When CrReFeAl [Pmmm] is calculated with optB88-vdW, the mean density of states in a window of roughly ±0.4 eV centred on E_F is 0.961 states/eV per atom.
We ran HSE12s on ZrSi₅C₄Ge₂ [P3m1, #156] and found that its mean density of states in a window of roughly ±0.4 eV centred on E_F is 0.202 states/eV per atom.
We ran HISS on SnNbS₄ [C2/m, #12] and found that its mean density of states in a window of roughly ±0.4 eV centred on E_F is 0.286 states/eV per atom.
We ran BEEF-vdW on PbHf₁₀Si [C2/m, #12] (fixed Ti₁₀PbSi cell) and found that its mean density of states in a window of roughly ±0.4 eV centred on E_F is 0.841 states/eV per atom.
We ran HSE12s on Sn₂Mn₂InLi [Imma, #74] and found that its mean density of states in a window of roughly ±0.4 eV centred on E_F is 0.302 states/eV per atom and its largest local magnetic moment (spin contribution) is 4.623 μ_B.
When VZrTa₁₀ [C2/m, #12] is calculated with PBEsol, the mean density of states in a window of roughly ±0.4 eV centred on E_F is 1.420 states/eV per atom, the modulus of rigidity (Hill average) is 59.09 GPa, the Hill Young's modulus E_H is 160.7 GPa, the maximum phonon frequency at Γ (simulation cell) is 191.6 cm-1, the excess enthalpy over a mechanical mixture of Cmmm Ta₅V and Cmmm Ta₅Zr is 17.17 meV/atom and the Poisson's ratio (Voigt–Reuss–Hill average) is 0.360.
When PdFeScZr [I4/mmm, #139] is calculated with PBEsol, the mean density of states in a window of roughly ±0.4 eV centred on E_F is 0.740 states/eV per atom, the spin polarisation in the vicinity of the Fermi level is 7.38 %, the modulus of rigidity (Hill average) is 42.31 GPa, the Hill Young's modulus E_H is 115.6 GPa, the maximum phonon frequency at Γ (simulation cell) is 265.8 cm-1 and the largest local magnetic moment (spin contribution) is 0.254 μ_B.
We ran vdW-DF2 on ordered W₀.₈Mo₀.₂ [P-1, #2] and found that its mean density of states in a window of roughly ±0.4 eV centred on E_F is 0.572 states/eV per atom.